Calculated properties

[TASK] C dangling bond (backed by three Si, a C adatom over a second-layer C) with P in place of the C near the interface of SiO2 on the polar faces of 4H-SiC, 0.4 Å from interface 1 on the amorphous SiO2 side, Si-face (0001) 4H-SiC/SiO2 interface (remark: one site in one model; one charge is only metastable; the same calculation in HSE06 missed its lab check): transition level above valence band of 4H-SiC (0/-1) = 3.43 eV, transition level above valence band of 4H-SiC (-1/-2) = 3.70 eV